Simulation summary

## the gas-phase protolysis Co(acac)2 + (CH3)2NNH2 → Co(CH3N(CH3)NH)(acac) + Hacac, Hacac: acetylacetone (enol), acac: acetylacetonate
ωB97X-D3(BJ) results
remark: a ground state's spin is unsure
d(Co–N) of the new bond in the first product: 1.84 Å
first-product Mayer bond order for the newly created Co–N bond: 1.11
q_Hirshfeld(Co) in product 1: 0.36 e